Q: What does DFT (PBE) give for TaO5As (P4/n, tetragonal)?
A: The mass density is 6.12 g/cm3, the energy above the lowest-energy combination of other phases is 36 meV atom⁻¹ and the cohesive energy per atom is 5.81 eV per atom.

Q: What does DFT (r2SCAN) give for VTi2C2 (C2/m, monoclinic)?
A: The mass density is 4.90 g/cm3, the energy above the lowest-energy combination of other phases is 74 meV atom⁻¹, the cohesive energy per atom is 6.62 eV per atom and the DOS(EF) is 0.48 per eV per atom.

Q: What does DFT (r2SCAN) give for ThOTe (P4/nmm, tetragonal)?
A: The mass density is 8.52 g/cm3, the energy above the lowest-energy combination of other phases is -92 meV atom⁻¹ and the cohesive energy per atom is 6.57 eV per atom.
In the lab, it shows a density of 9.72 g/cm³ (PbFCl type, X-ray density, X-ray diffraction).

Q: What does DFT (r2SCAN) give for NaMgCd3P3 (R3m)?
A: The mass density is 4.42 g/cm3, the energy above the lowest-energy combination of other phases is -3 meV atom⁻¹ and the cohesive energy per atom is 2.43 eV per atom.